Simulation summary

When LaBi(BO3)2 (P1) is calculated with DFT-HSE06, the computed E$_{g}$ is 4.6 eV.